Computed values

iridium diboride in Pmmn was studied in PET-MAD-S 1.6 (machine-learned potential) (remark: without LO-TO splitting), where its top zone-centre optical mode equals 784 cm-1. SrCu2Al3 in P6/mmm was studied in DFT-r2SCAN (remark: without LO-TO splitting), where its top zone-centre optical mode equals 371 cm-1. Sc4PdNi2Cu in R-3m (+3% shear strain between [0001] and [1-100]) was studied in PET-OMAD-S (machine-learned potential) (remark: without LO-TO splitting), where its top zone-centre optical mode equals 266 cm-1. Within DFT-PBEsol, NaHg2GaTe4 in I-42m (remark: without LO-TO splitting) is found to have a top zone-centre optical mode of 202 cm-1. Mo2Cr3Fe in R-3m (+3% uniaxial strain along [11-20]) was studied in PET-OMat-S (machine-learned potential) (remark: without LO-TO splitting), where its top zone-centre optical mode equals 366 cm-1. Within DFT-PBEsol, LiRhNiIn in F-43m (remark: without LO-TO splitting) is found to have a top zone-centre optical mode of 397 cm-1. GeSeTe in C2/m was studied in rev-vdW-DF2 (remark: without LO-TO splitting), where its top zone-centre optical mode equals 208 cm-1. Within PET-OMat-S (machine-learned potential), Au2AgGa in I4/mmm (on the lattice of Pt2AgGa) (remark: without LO-TO splitting) is found to have a top zone-centre optical mode of 193 cm-1. Ga4NP2As in I-42m (+1.8% shear strain between [110] and [001]) was studied in GFN1-xTB (tight binding) (remark: without LO-TO splitting), where its top zone-centre optical mode equals 362 cm-1. Within DFT-PBEsol, SrCaSb in I4/mmm (at 6 GPa) (remark: without LO-TO splitting) is found to have a top zone-centre optical mode of 238 cm-1. Zn2STe in R3m was studied in DFT-PBEsol (remark: without LO-TO splitting), where its top zone-centre optical mode equals 323 cm-1. Cd2GaBiO6 in R3 was studied in DFT-PBEsol (remark: without LO-TO splitting), where its top zone-centre optical mode equals 609 cm-1. TiSn3Se8 in P2/m (+1.2% uniaxial strain along [100]) was studied in r2SCAN+D3(BJ) (remark: without LO-TO splitting), where its top zone-centre optical mode equals 274 cm-1. Within PET-OMAD-S (machine-learned potential), ZnGa2SiAs4 in I-42m (-2% biaxial strain in the (100) plane) (remark: without LO-TO splitting) is found to have a top zone-centre optical mode of 388 cm-1. LaAuO2 in R-3m was studied in DFT-HSE06 (remark: without LO-TO splitting), where its top zone-centre optical mode equals 641 cm-1. CuGeSbTe in R3m was studied in DFT-PBEsol (remark: without LO-TO splitting), where its top zone-centre optical mode equals 232 cm-1. TiRu2RhAl2 in Cmmm (-1.2% uniaxial strain along [010]) was studied in DFT-PBEsol (remark: without LO-TO splitting), where its top zone-centre optical mode equals 361 cm-1. PtPdNi2Si2 in P3m1 was studied in PET-OMat-S (machine-learned potential) (remark: without LO-TO splitting), where its top zone-centre optical mode equals 361 cm-1. MoPt2-type VPt2 (-1.5% biaxial strain in the (010) plane) was studied in DFT-PBEsol (remark: without LO-TO splitting), where its top zone-centre optical mode equals 235 cm-1. Tl2Na2TiTe4 in C222 (on the lattice of Cs2Na2TiTe4) was studied in DFT-HSE06 (remark: without LO-TO splitting), where its top zone-centre optical mode equals 292 cm-1. CdAlSiN3 in P21 (+3% biaxial strain in the (100) plane) was studied in HSEsol (remark: without LO-TO splitting), where its top zone-centre optical mode equals 890 cm-1. Within DFT-HSE06, LiSi2P3 in Imm2 (+0.75% shear strain between [001] and [100]) (remark: without LO-TO splitting) is found to have a top zone-centre optical mode of 536 cm-1. Na2CdSTe in P3m1 (+3.38% shear strain between [1-100] and [0001]) was studied in SOGGA (remark: without LO-TO splitting), where its top zone-centre optical mode equals 259 cm-1. Within SevenNet-l3i5 (machine-learned potential), TiTa2W in P4/mmm (remark: without LO-TO splitting) is found to have a top zone-centre optical mode of 250 cm-1. Within DFT-PBEsol, TiSiC2 in Pmn21 (remark: without LO-TO splitting) is found to have a top zone-centre optical mode of 759 cm-1. Within DFT-PBEsol, Na2HgCl2Br2 in C2 (remark: without LO-TO splitting) is found to have a top zone-centre optical mode of 216 cm-1. Within DFT-PBEsol, ScInN2 in Pmmn (remark: without LO-TO splitting) is found to have a top zone-centre optical mode of 567 cm-1. Within PET-OMat-S (machine-learned potential), TaTiGeSi3 in C2 (remark: without LO-TO splitting) is found to have a top zone-centre optical mode of 389 cm-1. NaLiSrBr4 in Cm was studied in WC (remark: without LO-TO splitting), where its top zone-centre optical mode equals 270 cm-1. HfSnS4 in P3m1 (+3% uniaxial strain along [1-100]) was studied in PET-OMat-S+D3(BJ) (machine-learned potential) (remark: without LO-TO splitting), where its top zone-centre optical mode equals 348 cm-1. Within DFT-r2SCAN, LiFeZr2O6 in R3 (remark: without LO-TO splitting) is found to have a top zone-centre optical mode of 699 cm-1. Within SevenNet-0 (machine-learned potential), Cd2Fe3Si in R-3m (+2.4% biaxial strain in the (0001) plane) (remark: without LO-TO splitting) is found to have a top zone-centre optical mode of 390 cm-1.